DFT-PBEsol predicts that the W₂MoSi₆ (110) surface (Fmmm) (3.9 Å thick layer) has a surface energy of 2.82 J/m2.
DFT (r2SCAN) gives neutral interstitial Sn (Snᵢ) in stannite-type Cu₂CoSnS₄ (32-site supercell) (remark: doubtful: the moment doesn't fit the electron count, so bands are partly filled on this k-mesh) a net spin moment of the cell of 1.704 μB and a largest spin moment on one atom of 2.009 μB.
DFT (r2SCAN) predicts that a Zn atom occupying a Li lattice site (Zn_Li) (site 2 of 2) in Li₄CuFeCl₈ (C2/m) (substituted fraction x = 1/8) has a density of states within about 0.4 eV of the Fermi level of 0.116 states/eV per atom, a spin polarisation near the Fermi level of -96.05 %, a net spin moment of the cell of 9 μB and a largest spin moment on one atom of 3.555 μB.
r2SCAN+D3(BJ) predicts that a Bi atom occupying a Si lattice site (Bi_Si) (site 5 of 5) in Si₅C₃Ge₂ (Cm) (substituted fraction x = 1/15) has a density of states within about 0.4 eV of the Fermi level of 0.128 states/eV per atom.